Computed values

We ran DFT-PBEsol on dimolybdenum nitride in I4$_{1}$/amd, No. 141 ((001) biaxial strain, ε = +1%) and found that its electronic density of states near the Fermi level (within about 0.2 eV) is 0.697 states/eV per atom, its E$_{strained}$ − E$_{unstrained}$ is 3.680 meV atom⁻¹ and its mean in-plane stress σ$_{∥}$ (positive = tensile) is 4.957 GPa.